Calculated properties

We ran HSE12 on HfAgCsF6 (space group No. 149) and found that its volume is 22.6 Å3/atom. We ran DFT (PBEsol) on HfRu2Ti (space group P4/mmm) and found that its electron-phonon resistivity at 300 K is 5.9 micro-ohm cm. We ran DFT (r2SCAN) on InGaAl4P2As4 (space group Cm) (+3% biaxial strain in the (100) plane, other dimensions held) and found that its strain energy is 22.80 meV atom⁻¹ and its ⟨σ_∥⟩ (tension positive) is 4.984 GPa. We ran PET-OMat-S (machine-learned potential) on Hf2IrPd (space group I4/mmm) and found that its lowest ω_opt(Γ) (< 0 if imaginary) is 17.87 cm-1. We ran DFT (r2SCAN) on NaGaPbO4 (space group I-4) and found that its hole effective mass m_h* harmonically averaged over directions is 1.134 m_e. We ran hybrid DFT (HSE06) on Sn2CaSb (space group No. 123) (-4.5% biaxial strain in the (001) plane) (remark: doubtful) and found that its average v_F is 8.911 10⁵ m/s and its strain energy is 28.68 meV atom⁻¹. We ran PET-MAD-S 1.6 (machine-learned potential) on Sn2SrCs2SeS3 (space group No. 8) and found that its speed of sound (shear waves, polycrystal) is 1.567 km/s and its Debye temperature (elastic) is 161.6 K. When AlPtRhMn (space group No. 216) is calculated with MACE-MPA-0 (machine-learned potential) (remark: without LO-TO splitting), the highest Γ-point phonon frequency is 265 cm-1. When Al2AgNiRu (space group No. 107) (+0.75% biaxial strain in the (001) plane) is calculated with DFT (r2SCAN), the cell length a is 3.007 Å, the unit-cell parameter c is 15.13 Å, the crystallographic density D_x is 7.807 g/cm^3, the average nearest-neighbour interatomic distance is 2.549 Å, the distance from ruthenium to the closest atom in its first coordination shell is 2.519 Å and the longest Ru–neighbour distance in the first coordination sphere is 3.091 Å. We ran hybrid DFT (HSE06) on Ta3TiSi2 (space group No. 42) (+1% biaxial strain in the (001) plane) (remark: without LO-TO splitting) and found that its highest Γ-point phonon frequency is 425 cm-1. When ZrTiTe4 (space group P2/m) (+5.4% shear strain between [010] and [100]) is calculated with HSEsol, the DOS within ~0.2 eV of E_F is 0.230 states/eV per atom. We ran DFT (PBEsol) on Pt2W (space group No. 139) and found that its DOS within ~0.2 eV of E_F is 0.537 states/eV per atom and its average v_F is 2.456 10⁵ m/s. We ran hybrid DFT (HSE06) on TiZn2GeO6 (space group No. 146) and found that its crystallographic density D_x is 5.871 g/cm^3, its average nearest-neighbour interatomic distance is 1.893 Å, its cell length a is 5.043 Å, its unit-cell parameter c is 13.38 Å, its mean Ti–neighbor distance (3 nearest neighbors) is 1.882 Å and its mean Ge–neighbor distance (3 nearest neighbors) is 1.852 Å. We ran DFT (PBEsol) on Nb6Cu3Ag (space group Amm2) (-2.25% biaxial strain in the (010) plane, other dimensions held) and found that its DOS within ~0.2 eV of E_F is 0.582 states/eV per atom and its ⟨σ_∥⟩ (tension positive) is -10.30 GPa. We ran r2SCAN+SOC on strontium hexafluorogermanate (space group No. 225) (+1.2% biaxial strain in the (111) plane) and found that its volume is 18.7 Å3/atom. When AuRbCsBr (space group No. 216) is calculated with DFT (LDA) (remark: doubtful: it includes the strain energy of another functional's geometry), the ΔE_f is -1.02 eV/atom. When Au2MoTi5 (space group No. 115) is calculated with mBEEF, the ΔE_f is -0.44 eV/atom. We ran MS1 on AlTaTi2C2 (space group No. 186) and found that its ΔE_f is -0.76 eV/atom. When BiCdBaH (space group No. 156) is calculated with hybrid DFT (HSE06), the theoretical E_g is 0.87 eV. We ran rVV10 on TiAg2Rb2Se4 (space group No. 21) and found that its ΔE_f is -0.91 eV/atom. When Ga2ZnAu3 (space group No. 123) (on the lattice of Ir3ZnGa2) is calculated with HSE12s, the DOS within ~0.2 eV of E_F is 0.163 states/eV per atom. When Ti6SiSn2 (space group No. 189) is calculated with DFT (r2SCAN), the theoretical E_g is 0.00 eV. We ran hybrid DFT (HSE06) on Pt5Mn (space group No. 65) (-1% biaxial strain in the (010) plane) and found that its volume is 15.0 Å3/atom. We ran DFT (r2SCAN) on PbCsO6I (space group No. 149) and found that its conduction-band effective mass is 0.54 m_e. When GaSc2P (space group No. 166) is calculated with DFT (r2SCAN), the ΔE_f is -1.08 eV/atom. We ran DFT (PBEsol) on CrTi5Se6 (space group No. 162) and found that its DOS within ~0.4 eV of E_F is 0.783 states/eV per atom, its degree of spin polarisation around E_F is 15.66 %, its VRH shear modulus G is 71.79 GPa, its E_VRH is 172.5 GPa, its ω_max(Γ) of the simulation cell is 299.6 cm-1 and its largest atomic spin magnetic moment is 2.660 Bohr magnetons. We ran hybrid DFT (HSE06) on TaNbZr2N4 (space group No. 25) and found that its volume is 11.1 Å3/atom. When arsenic triselenide (space group No. 12) is calculated with rVV10, the lowest ω_opt(Γ) (< 0 if imaginary) is 45.37 cm-1. We ran rVV10 on germanium monoxide (space group No. 186) and found that its volume is 16.7 Å3/atom. We ran hybrid DFT (HSE06) on antifluorite potassium selenide and found that its theoretical E_g is 3.09 eV. We ran MACE-MPA-0 (machine-learned potential) on Ba3GeO (space group Pm-3m) and found that its volume is 31.4 Å3/atom. We ran SevenNet-l3i5 (machine-learned potential) on GaNi2Y (space group No. 166) and found that its stiffness matrix element C44 is 29.39 GPa, its Voigt-Reuss-Hill Poisson ratio ν_VRH is 0.332, its v_L (polycrystal) is 4.698 km/s, its speed of sound (shear waves, polycrystal) is 2.354 km/s and its Debye temperature (elastic) is 306.4 K.